Calculated properties

Q: What does r2SCAN+rVV10 give for Br substituting for S (next to 3 Mo) in WMoSTe3 (P3m1) (1 in 6)?
A: The energy of substitution is 0.8 eV.

Task: estimate the r2SCAN result for a beryllium atom occupying a copper lattice site in L10 AuCu (P4/mmm, No. 123) (site fraction 1/16).
Answer: energy of substitution 0.0 eV

Task: estimate the vdW-DF-cx result for a calcium atom occupying a strontium lattice site in hexagonal AgPSr (P6$_{3}$/mmc, No. 194) (site fraction 1/18) (remark: doubtful: it includes the strain energy of another functional's geometry).
Answer: energy of substitution 0.2 eV

Q: What does PBEsol give for a hafnium atom occupying a zirconium lattice site (next to 4 Au, 4 In and 4 Zr) in tetragonal Au$_{2}$InZr$_{3}$ (P4/mmm, No. 123) (site fraction 1/12)?
A: The energy of substitution is 0.2 eV.

Task: estimate the r2SCAN+D3(BJ)-ATM result for C substituting for N in ScZrN2 (R-3m) (1 in 14).
Answer: energy of substitution 2.1 eV

Task: estimate the PET-OMat-S (machine-learned potential) result for a sulfur atom occupying an arsenic lattice site (site 5 of 6) in triclinic As$_{6}$BGa$_{5}$ (P1, No. 1) (site fraction 1/24).
Answer: energy of substitution -0.3 eV

Q: What does PET-OMat-S (machine-learned potential) give for a tin atom occupying an indium lattice site in rhombohedral ordered Sc$_{0.6}$In$_{0.2}$Ga$_{0.2}$N (R3m, No. 160) (site fraction 1/4)?
A: The energy of substitution is 0.2 eV.

Task: estimate the PBEsol result for Sn substituting for Ga in BaRh2GaAs (I4mm) (1 in 5).
Answer: energy of substitution 0.4 eV

Q: What does HSE06 give for Nb substituting for Ti in Ti2WAl (Fm-3m) (1 in 16)?
A: The energy of substitution is 0.0 eV.

Q: What does SevenNet-0 (machine-learned potential) give for a sulfur atom occupying an arsenic lattice site in tetragonal As$_{2}$B$_{3}$Sb (I-4m2, No. 119) (site fraction 1/10)?
A: The energy of substitution is 0.1 eV.

Q: What does HSE06 give for a scandium atom occupying an aluminum lattice site (6-fold site) in delta-Al$_{3}$Ni$_{2}$ (P-3m1, No. 164) (site fraction 1/18)?
A: The energy of substitution is 0.9 eV.

Q: What does LDA give for a molybdenum atom occupying a silicon lattice site in monoclinic Cu$_{2}$S$_{3}$Si (site fraction 1/6) (remark: doubtful: it includes the strain energy of another functional's geometry)?
A: The energy of substitution is 1.4 eV.